| Crystal | System | Functional | Remark | Result |
|---|---|---|---|---|
| hydroxylated hexagonal La2O3(0001), with 10.0 OH per nm² | reaction [C4H9S]* + Ru(tmm)(CO)3 → [C4H9S]Ru(tmm)(CO)2* + CO (Ru(tmm)(CO)3 = tricarbonyl(trimethylenemethane)ruthenium) at a full inhibitor layer of butanethiol (bound by BuSH + OH* → C4H9S* + H2O; 5.8 per nm²), less one molecule per cell,, 1.20 nm² cell | r²SCAN+rVV10 | a spectator ligand has slipped on or left its metal; an unconfirmed saddle; other bonds change too; the slab has a lower form; the surface has many forms, and lower ones may exist | Bader atomic charge of the S atom taking part in the reaction, at the transition state -0.55 e; Bader atomic charge of the Ru atom taking part in the reaction, at the transition state 0.88 e; Bader atomic charge of the C atom taking part in the reaction, at the transition state 1.13 e |
| amorphous Si2N2O slab bearing NH2 (1.7 nm⁻²), OH (3.4 nm⁻²) and NH (3.4 nm⁻²) | bis(ethylcyclopentadienyl)ruthenium adsorbed on a full inhibitor layer of (dimethylamino)trimethylsilane (bound by SiMe3(NMe2) + H* → SiC3H9* + C2H7N; 2.5 per nm²), 1.18 nm² cell | r²SCAN+rVV10 | not checked against measurements; one patch of a glass that a learned potential made; the slab has a lower form | energy of molecular adsorption, with negative values meaning bound -0.68 eV |
| bare Cu(111) surface | reaction [C4H9S]* + Ru(tmm)(CO)3 → [C4H9S]Ru(tmm)(CO)2* + CO (Ru(tmm)(CO)3 = tricarbonyl(trimethylenemethane)ruthenium) at a full inhibitor layer of butanethiol (bound by BuSH → C4H9S* + ½ H2; 6.1 per nm²), less one molecule per cell,, 1.48 nm² cell, gas at 10 Pa | transition-state theory on optB88-vdW//r²SCAN+rVV10 | not checked against measurements; with estimated vibrations | log10 of the first-order rate constant for desorption of the gaseous product in s⁻¹ at 250 °C 10.3 |
| a-WO3 surface (4.1 OH nm⁻²) representing the native oxide of tungsten | reaction C5H13O3Si* + H2 → C5H14O3Si + H* at a full inhibitor layer of trimethoxy(propyl)silane (bound by Si(nPr)(OMe)3 + H* → SiC5H13O2* + CH4O; 2.0 per nm²), 1.46 nm² cell, gas at 10 Pa | transition-state theory on ωB97M-V//r²SCAN+rVV10 | r2SCAN+rVV10 missed its lab check on layers' densities and losses; one patch of a glass that a learned potential made; the reference surface relaxed to a lower form | log10 of the backward rate constant (s⁻¹) at 250 °C 4.8; log10 of the first-order rate constant for desorption of the gaseous product in s⁻¹ at 250 °C 12.5; log10 of the reactive sticking probability at 250 °C -24.4 |